At the HISS level, a substitutional niobium impurity at the zirconium site (Nb_Zr) in orthorhombic K2Li2ZrTe4 (C222, orthorhombic) (1-in-4 replacement) (remark: doubtful) shows a calculated width of the largest electronic gap close to E_F of 1.758 eV.
According to GGA-PBEsol, a substitutional rhodium impurity at the cobalt site (Rh_Co) (next to 12 Co) in cubic Co7Al (Fm-3m, cubic) (1-in-28 replacement) has a substitutional energy of -0.1 eV.
According to GGA-PBEsol, the tetragonal MgHfNi2Bi2(110) surface (I-42d, tetragonal) (film thickness 4.4 Å) has an electron affinity (EA) of 3.9 eV.
At the r²SCAN+SOC level, the rhombohedral Mg8ScPt6(0001) surface (R-3, rhombohedral) (film thickness 10.8 Å) (remark: doubtful: it includes the strain energy of another functional's geometry) shows a surface energy γ of 1.0 J/m2.